DFT results

Calculations on calcium diffusing by the vacancy mechanism in TiRu in Pm-3m, cubic (from substitutional Ca on the Ru sublattice plus an Ru vacancy, the most stable pair having Ca on an Ti site) with PBEsol on r2SCAN geometries (remark: not checked against measurements; a structure wasn't relaxed in its final electronic state; an upper bound; activation energies built on it missed their lab check) yield a migration barrier (in all three dimensions) of 4.04 eV and a top of the highest hop in which the guest moves (above the lowest guest-vacancy pair) of 1.11 eV. Calculations on manganese diffusing by the vacancy mechanism in AlMo3 in Pm-3n, cubic (on the Mo sublattice, in a pair with one Mo vacancy) with RPBE on r2SCAN geometries (remark: not checked against measurements; an upper bound; activation energies built on it missed their lab check) yield a migration barrier (along [010]) of 2.94 eV, a upper bound on the migration barrier (in all three dimensions) of 2.94 eV and a top of the highest hop in which the guest moves (above the lowest guest-vacancy pair) of 2.28 eV. Calculations on diffusion of the O self-interstitial along the (100) twin boundary in monoclinic HfO2 (with charge -2) with HSE06 (remark: the same calculation in r2SCAN missed its lab check; no finite-size charge correction) yield a migration barrier (along [010]) of 0.62 eV, a migration barrier (along [001]) of 0.22 eV and a migration barrier in the easiest direction minus the bulk's of -0.02 eV. Calculations on Ti migration by the vacancy mechanism in RhAl in Pm-3m (on Rh's site, paired with a vacancy of Rh) with PBEsol on r2SCAN geometries (remark: not checked against measurements; an upper bound; activation energies built on it missed their lab check) yield a migration barrier (in all three dimensions) of 3.64 eV and a top of the highest hop in which the guest moves (above the lowest guest-vacancy pair) of 2.34 eV. Calculations on cadmium hopping between interstitial positions in niobium mononitride (NbN) in P-6m2, hexagonal with RPBE on r2SCAN geometries (remark: not checked against measurements; a lower, disordered structure isn't counted) yield a migration barrier (within the (001) plane) of 2.11 eV, a migration barrier (in all three dimensions) of 2.65 eV, a solution energy at the highest saddle (against bulk Cd) of 15.43 eV, an energy of the true interstitial above the lowest form, where it takes a host atom's site of 1.24 eV and a migration barrier as a true interstitial, never resting on a host atom's site of 1.41 eV. Calculations on lithium diffusing by the vacancy mechanism in platinum dialuminide (PtAl2) in Fm-3m, cubic (on the Al sublattice, in a pair with one Al vacancy) with RPBE on r2SCAN geometries (remark: not checked against measurements; activation energies built on it missed their lab check) yield a migration barrier (in all three dimensions) of 0.86 eV and a top of the highest hop in which the guest moves (above the lowest guest-vacancy pair) of 0.21 eV. Calculations on diffusion of the pair of substitutional Sn and a vacancy on Si sites in bulk C11b WSi2 with RPBE (remark: not checked against measurements) yield a migration barrier of 0.87 eV. Calculations on gallium hopping between interstitial positions in alpha-beryllia (path: the lowest for long-range travel within one plane, charge +3) with PBEsol (remark: not checked against measurements) yield a migration barrier of 2.09 eV, a migration volume (positive if pressure raises the barrier) of 2.4 Å³, a slope of the migration barrier with tensile biaxial strain in the (001) plane of -16 meV/%, a slope of the migration barrier with tensile strain under uniaxial stress along [100] (minimum over orientations) of -14 meV/% and a slope of the migration barrier with tensile strain under uniaxial stress along [100] (maximum over orientations) of 10 meV/%.